amorphous Al$_{2}$O$_{3}$ with no terminating surface groups, reaction Ru(tmm)(CO)3 → RuC7H6O3* (in which its C bonds to the surface's O; Ru(tmm)(CO)3 = tricarbonyl(trimethylenemethane)ruthenium), 1.11 nm² periodic slab, gas held at 10 Pa by transition-state theory on r2SCAN+rVV10 (remark: this method missed its lab check on sticking probabilities; one patch of a glass that a learned potential made; the adsorbed molecule has a nearly broken bond; with estimated vibrations) → log10 of the prefactor of the reaction from the adsorbed state in s⁻¹ (250 °C) 12.6, log10 of the rate constant of the reaction from the adsorbed state in s⁻¹ (250 °C) 5.7
bare W(110), reaction HfCp(NMe2)3 → C11H22HfN3* + H* (by C-H scission; HfCp(NMe2)3 = (cyclopentadienyl)tris(dimethylamido)hafnium) at a full inhibitor layer of aniline (bound by aniline → C6H6N* + ½ H2; 2.7 per nm²), 1.48 nm² cell, gas at 10 Pa by transition-state theory on optB88-vdW//r2SCAN+rVV10 (remark: not checked against measurements; a product has no bond to the surface, and might desorb; with estimated vibrations) → log10 of the reverse rate constant in s⁻¹ (250 °C) 8.7
pristine C54-TiSi$_{2}$(001), reaction C4H9S* → C4H9* + S* at a full inhibitor layer of butanethiol (bound by BuSH → C4H9S* + H*; 5.1 per nm²), simulation cell cross-section 1.57 nm² by transition-state theory on r2SCAN+rVV10 (remark: this method missed its lab check on layers' densities and losses; the loss may only thin the layer; the product can fall back, so it assumes a further step that takes 1 s; the products may lie far above their lowest places; the slab has a lower form; with estimated vibrations) → log10 of the net rate per site in s⁻¹, ignoring competing reactions (150 °C) -5.3, log10 of the net rate per site in s⁻¹, ignoring competing reactions (250 °C) -4.2, log10 of the net rate per site in s⁻¹, ignoring competing reactions (350 °C) -3.5, log10 of the net rate per site in s⁻¹, ignoring competing reactions (450 °C) -3.0
a-SiO$_{2}$ with a surface OH coverage of 4.1 per nm², reaction C2F3O2* + H2O → CF3COOH + OH* at a full inhibitor layer of CF3COOH (bound by CF3COOH + OH* → C2O2F3* + H2O; 3.4 per nm²), 1.45 nm² periodic slab, gas held at 10 Pa by transition-state theory on HSE06-D3(BJ)//r2SCAN+rVV10 (remark: r2SCAN+rVV10 missed its lab check on layers' densities and losses; an unconfirmed saddle; one patch of a glass that a learned potential made; the loss may only thin the layer; the slab has a lower form; with estimated vibrations) → log10 of the net rate per site in s⁻¹, ignoring competing reactions (150 °C) -1.3, log10 of the net rate per site in s⁻¹, ignoring competing reactions (250 °C) -0.5, log10 of the net rate per site in s⁻¹, ignoring competing reactions (350 °C) 0.2, log10 of the net rate per site in s⁻¹, ignoring competing reactions (450 °C) 0.6
β-Si3N4(0001) with 6.0 OH and 6.0 NH per nm², carrying the product of O-H* + Mo(MeCp)(CO)2(NO) → O-Mo(CO)2(NO)* + MeCpH, reaction Mo(CO)2(NO)* + H2 → MoH(CO)2(NO)* + H* (with that H on an atom that held the fragment), 1.50 nm² periodic slab, gas held at 10 Pa by transition-state theory on r2SCAN+rVV10 (remark: not checked against measurements; the precursor's own reaction is doubtful; the slab has a lower form; with estimated vibrations) → log10 of the prefactor of the reaction from the adsorbed state in s⁻¹ (250 °C) 14.2, log10 of the rate constant of the reaction from the adsorbed state in s⁻¹ (250 °C) 2.6
pristine Cu(110), reaction C5H14NSi* → CH2* + C4H12NSi* at a full inhibitor layer of (dimethylamino)trimethylsilane (bound by SiMe3(NMe2) → SiC5H14N* + ½ H2; 1.9 per nm²), simulation cell cross-section 1.08 nm² by transition-state theory on optB88-vdW//r2SCAN+rVV10 (remark: r2SCAN+rVV10 missed its lab check on layers' densities and losses; the saddle may be that of another motion; with estimated vibrations) → Arrhenius activation energy of the forward reaction (250 °C) 1.39 eV, log10 of the rate constant of the forward reaction in s⁻¹ (250 °C) 0.2, log10 of the forward rate per site in s⁻¹, ignoring the reverse reaction (250 °C) 0.2
a-HfO$_{2}$ with a surface OH coverage of 6.7 per nm², reaction [C2H5O]* + Hf(NEtMe)4 → NEtMe* + [C2H5O]Hf(NEtMe)3 (Hf(NEtMe)4 = tetrakis(ethylmethylamido)hafnium) at a full inhibitor layer of ethanol (bound by EtOH + OH* → C2H5O* + H2O; 5.9 per nm²), less one molecule per cell,, simulation cell cross-section 1.19 nm² by optB88-vdW//r2SCAN+rVV10 (remark: not checked against measurements; crowded by its periodic images; from a constrained structure, not a true saddle; one patch of a glass that a learned potential made) → activation barrier (from the adsorbed state) 2.13 eV
bare TaN(100), cubic phase, distorted, reaction Hf(NMe2)4 → C8H23HfN4* + H* (by C-H scission, on the surface's metal atoms; Hf(NMe2)4 = tetrakis(dimethylamido)hafnium) at a full inhibitor layer of aniline (bound by aniline → C6H6N* + ½ H2; 3.9 per nm²), simulation cell cross-section 1.54 nm² by r2SCAN+rVV10 (remark: not checked against measurements; from a constrained structure, not a true saddle; its electronic state is in doubt; the ideal slab's distortion is peculiar to this cell) → transition-state energy (relative to the separated reactants) 1.76 eV, activation barrier (from the adsorbed state) 2.58 eV, shift of the transition-state energy by the inhibitor (inhibited less uninhibited surface, each at its best site) 5.18 eV
TiN(100) (clean surface), reaction MoCl5 → MoCl4* + Cl* at a full inhibitor layer of 1,2-ethanedithiol (bound by ethanedithiol → C2H5S2* + ½ H2; 3.4 per nm²), 1.78 nm² periodic slab, gas held at 10 Pa by transition-state theory on r2SCAN+rVV10 (remark: not checked against measurements; from a constrained structure, not a true saddle; its electronic state is in doubt; other bonds change too; the adsorbed precursor is ionized, so this holds only at about one per cell; the inhibitors move aside, over an unknown barrier; the rate leaves out the wait in a deeper state, so may be far too fast; the reference layer relaxed to a lower form; the top may be a constrained point on the way into the layer; with estimated vibrations) → log10 of the net rate per site in s⁻¹, ignoring competing reactions (250 °C) 4.1, log10 of the net rate per site in s⁻¹, ignoring competing reactions (400 °C) 4.1, log10 of the net rate per site in s⁻¹, ignoring competing reactions (550 °C) 3.7
pristine Ru(0001), reaction [C4H7O]* + HfCp2Me2 → Me* + [C4H7O]Hf(C5H5)2Me* (HfCp2Me2 = bis(cyclopentadienyl)dimethylhafnium) at a full inhibitor layer of butanal (bound by butanal → C4H7O* + ½ H2; 3.8 per nm²), 1.57 nm² periodic slab, gas held at 10 Pa by transition-state theory on rev-vdW-DF2//r2SCAN+rVV10 (remark: not checked against measurements; with estimated vibrations) → Arrhenius activation energy of the reaction from the adsorbed state (250 °C) 0.77 eV, log10 of the rate constant of the reaction from the adsorbed state in s⁻¹ (250 °C) 3.1, log10 of the reverse rate constant in s⁻¹ (250 °C) 1.5, log10 of the forward rate per site in s⁻¹, ignoring the reverse reaction (250 °C) -5.7
dimerized (100) face of Si$_{0.5}$Ge$_{0.5}$ (2×1 reconstruction, every dimer atom singly H-terminated), reaction Si-H* + MoO2Cl2 → Si-(MoO2Cl2·H)*, 1.22 nm² periodic slab, gas held at 10 Pa by transition-state theory on r2SCAN+rVV10 (remark: this method missed its lab check on sticking probabilities; one random arrangement of the alloy; with estimated vibrations) → Arrhenius activation energy of the reaction from the adsorbed state (250 °C) 0.64 eV, log10 of the prefactor of the reaction from the adsorbed state in s⁻¹ (250 °C) 12.2, log10 of the rate constant of the reaction from the adsorbed state in s⁻¹ (250 °C) 6.0, log10 of the reverse rate constant in s⁻¹ (250 °C) 4.7, log10 of the forward rate per site in s⁻¹, ignoring the reverse reaction (250 °C) -2.9
(0001) surface of wurtzite CoO bearing 5.7 bridging OH groups per square nanometre, representing cobalt native oxide, reaction O-[C4H12NSi]* + Hf(NMe2)4 → O-Hf(NMe2)3* + [C4H12NSi]NMe2 (Hf(NMe2)4 = tetrakis(dimethylamido)hafnium) at a full inhibitor layer of bis(dimethylamino)dimethylsilane (bound by SiMe2(NMe2)2 + H* → SiC4H12N* + C2H7N; 2.8 per nm²), simulation cell cross-section 1.40 nm² by optB88-vdW//r2SCAN+rVV10 (remark: not checked against measurements; from a constrained structure, not a true saddle; other bonds change too; this method nearly closes the oxide's gap) → transition-state energy (relative to the separated reactants) 3.77 eV, activation barrier (from the adsorbed state) 4.63 eV
clean (111) face of CoSi$_{2}$ exposing a Si-Co-Si triple layer, reaction aniline → C6H6N* + H* (by C-H scission), simulation cell cross-section 1.10 nm² by rev-vdW-DF2//r2SCAN+rVV10 (remark: r2SCAN+rVV10 missed its lab check on barriers) → activation barrier (from the adsorbed state) 0.91 eV, transition-state energy (relative to the separated reactants) -0.13 eV
hydroxylated wurtzite ZnO(0001), with 5.6 bridging OH per nm², reaction O-H* + Hf(NEtMe)4 → O-Hf(NEtMe)3* + HNEtMe (Hf(NEtMe)4 = tetrakis(ethylmethylamido)hafnium), 1.08 nm² cell, gas at 10 Pa by transition-state theory on optB88-vdW//r2SCAN+rVV10 (remark: not checked against measurements; other bonds change too; the polar slab has an unscreened field; with estimated vibrations) → Arrhenius activation energy of desorption of the gaseous product (250 °C) 0.58 eV, log10 of the rate constant of desorption of the gaseous product in s⁻¹ (250 °C) 10.4
hydroxylated m-ZrO$_{2}$($\bar{1}$11) with 4.5 bridging OH/nm², reaction [C4H9S]* + Zr(NMe2)4 → NMe2* + [C4H9S]Zr(NMe2)3 (Zr(NMe2)4 = tetrakis(dimethylamido)zirconium) at a full inhibitor layer of butanethiol (bound by BuSH + OH* → C4H9S* + H2O; 3.0 per nm²), simulation cell cross-section 1.33 nm² by rev-vdW-DF2//r2SCAN+rVV10 (remark: not checked against measurements) → reaction energy (from the separated reactants to the separated products) 0.74 eV
bare Co(0001), reaction C2H3O2* + H2 → AcOH + H* at a full inhibitor layer of acetic acid (bound by AcOH → C2H3O2* + ½ H2; 6.8 per nm²), 1.47 nm² cell, gas at 10 Pa by transition-state theory on optB88-vdW//r2SCAN+rVV10 (remark: r2SCAN+rVV10 missed its lab check on layers' densities and losses; includes a rearrangement of the surface) → Arrhenius activation energy of the reaction from the adsorbed state (250 °C) 0.15 eV, log10 of the rate constant of the reaction from the adsorbed state in s⁻¹ (250 °C) 11.6